Compound; Symmetry; Case; Theory; Remark; Result; experiment
Cl3CrRb; C2/c; -; HSE; not the ground state; calculated bandgap 3.31 eV; -
GaAl3As4; P3m1; neutral Al-on-As antisite (site 4 of 4), 32-atom cell; LDA; doubtful; total magnetic moment per cell 0.000 μB; -
CrB-type BMn; -; -; LDA; doubtful: it includes the strain energy of another functional's geometry; formation energy -0.54 eV/atom; BMn (Pnma): formation enthalpy -75.3 kJ/mol (298 K)
C3OSc8; R-3m; W at the Sc position (W_{Sc}) (next to 3 C), 1/16 substitution; HSE; -; D(E) averaged from about 0.4 eV below to about 0.4 eV above EF 0.437 states/eV per atom; -